Computed values

crystal & space group & case & theory & remark & result \\
\hline
reaction of Ga(CH3O)2F with CH3OH to form Ga(CH3O)3 and HF in the gas phase & - & - & CCSD(T)//ωB97X-D3(BJ) & - & 298 K reaction enthalpy 22.2 kJ/mol \\
tetragonal O3SrTi & I4/mcm, no. 140 & V_Ti, μ_tot(q = -3) = 1 μB, μ_tot(q = -4) = 0 μB & HSE06 + one-dimensional multiphonon theory & one charge is never the lowest (negative U); depends on the cell's size; may include a distortion of the host itself; from an extrapolated curve; other routes probably dominate; such values missed their lab check badly, and real capture can be far faster & direct MPE hole capture cross section at 300 K (initial charge -4) 2.9e-19 cm²; direct MPE hole capture cross section at 150 K (initial charge -4) 4.1e-20 cm²; direct MPE hole capture cross section at 450 K (initial charge -4) 7.5e-19 cm²; direct multiphonon hole capture coefficient at 300 K for the defect in charge state -4 1.9e-12 cm³/s; activation energy of the hole capture cross section near 300 K for charge state -4 0.07 eV \\
one hydrogen atom incorporated on the titanium sublattice of TiSi at 0.4 Å below the Si/Ti-terminated (210) face & - & axes b < c < a, H sits at the side of the vacancy, whose formation is included & BEEF-vdW on rescaled rev-vdW-DF2 geometries & the same calculation in rev-vdW-DF2 missed its lab check on pure metals & H-for-Ti substitution energy vs. ½ H2(g) and bulk Ti 2.11 eV; E_seg (vs. equivalent site 5.1 Å deep, negative when this site is preferred) -1.33 eV \\
α-quartz SiO2(10-10) with 7.6 vicinal silanols per nm² & - & ordered monolayer of the silanetriol C8H20O3Si (O-H* + R-Si(OH)3 → O-Si(OH)2R* + H2O, R = octyl), coverage 3.82 molecules nm⁻², 1 per surface cell & BEEF-vdW on rev-vdW-DF2 geometries & not checked against measurements; the silanes aren't cross-linked & grafting energy per molecule from the vapour onto the ungrafted surface (favourable when negative) -0.85 eV \\
the reaction Si2Cl6* → SiCl2SiCl3* + Cl* on Si-terminated tetragonal MoSi2(112) precovered with 2.4 (CH3)3CN per nm² & - & 1.65 nm² cell & RPBE//rev-vdW-DF2 & the barrier may be too low, as DFT didn't follow the whole path & ETS relative to the gas-phase reactant 1.21 eV \\
amorphous InGaZnO4 with one O atom replaced by Cl & - & oxygen position formerly bound to one gallium (1.83 Å) and two zinc atoms (1.93, 1.96 Å) & HSE06 & a learned potential made the glass; not checked against measurements; one site in one model; includes a lasting rearrangement of the glass & ΔE_rxn of O vacancy filling (½Cl2 reference, charge 0 → +1, EF = EC, negative when favored) -3.20 eV; ΔE_rxn of O vacancy filling (½Cl2 reference, charge +2 → +1, EF = EC, negative when favored) -2.58 eV \\
ferroelectric Pca2_1 HfO2(001) film sandwiched between Ti-terminated TiN(111) electrodes under short-circuit conditions & - & 8 cation planes thick, rock-salt TiN strained to fit the film, abrupt single-domain model, polarization counted from cubic fluorite, with 1/2 F added for each outermost cation at its top interface, polarized toward the top interface, at the interface that the polarization points toward & r2SCAN+rVV10 & not checked against measurements & number of contacts per unit area between film O and electrode Ti atoms 15.3 per nm²; minimum distance between O in the film and Ti in the electrode 2.00 angstrom; mean interfacial bond length between film O and electrode Ti 2.16 angstrom; number of contacts per unit area between film F and electrode Ti atoms 5.1 per nm²; minimum distance between F in the film and Ti in the electrode 2.10 angstrom; mean interfacial bond length between film F and electrode Ti 2.23 angstrom \\
the aqueous cleavage of the Si-N bond of Si(NH2)(OH)2-NHSiH3 (a cluster model of silicon nitride) by OH⁻ with N(CH3)4⁺ & - & 3 further explicit waters, etchant at 1 mol/L, its parts already together, associative path & PBE0-D3(BJ)/SMD//B3LYP-D4 & this method missed its lab check & ΔGPC relative to isolated reactants (T = 25 °C) -37.9 kJ/mol \\